First-principles data

Sb4AsTe4Br, Mg atom occupying a Sb lattice site (site 4 of 4) in a sheet, 12.5% Mg doping by DFT-PBEsol (remark: doubtful) -> work function 5.4 eV